Computed values

Crystal & Case & Functional & Remark & ⁶⁷Zn C_Q [MHz] \\
\hline
a-GaZnO (Ga:Zn = 1:5) & Zn atom (bonded to 4 O; 2.95 Å from the defect) at an O vacancy holding one H (charge -1; as H on metal; the missing O was bonded to 1 Ga and 2 Zn; nearest metals Ga at 1.5 Å, Zn at 1.5 Å, Zn at 1.9 Å, Zn at 3.1 Å and Zn at 3.2 Å) & HSE06 on r2SCAN geometries & such values missed their lab check; a learned potential made the glass; it may ionize in a larger cell; metals trap two of the electrons, and in HSE06 such forms are almost never as stable as charge +1 & -32.7 \\